Computed values

Within DFT (r2SCAN), an O atom (bonded to 2 In and 1 Ga; 3.29 Å from the defect) at interstitial H (charge -1; as a hydroxyl; nearest metals Ga at 2.4 Å, Ga at 2.4 Å, In at 2.6 Å, In at 2.7 Å and In at 2.9 Å) in amorphous InGaZnO4 (cooled at 3 K/ps) (remark: not checked against measurements; a learned potential made the glass; metals trap two of the electrons, and in HSE06 such forms are almost never as stable as charge +1; without the cell's charged background, about 0.2 eV higher per unit of positive charge; with the core hole its sign may differ) is found to have an initial-state O 1s binding-energy shift (relative to its element's mean in the defect-free film) of -0.71 eV and an initial-state O 1s binding-energy shift (relative to the same atom without the defect) of -0.07 eV.